Calculated properties

* amorphous HfO2 with 6.7 OH per nm², full inhibitor layer of hexafluoroacetylacetone (enol) (bound by Hhfac + OH* → C5HO2F6* + H2O), 1.19 nm² cell, 2.5 molecules per nm²: r2SCAN+rVV10 (remark: one patch of a glass that a learned potential made) ⟨d(O–Hf)⟩ for bonds to the surface 2.34 Å, mean Q<sub>Bader</sub> of a molecule's largest adsorbed fragment -0.80 e, change in the surface-normal dipole moment per cell compared with the uninhibited surface, positive if its positive end is on the vacuum side -0.08 e Å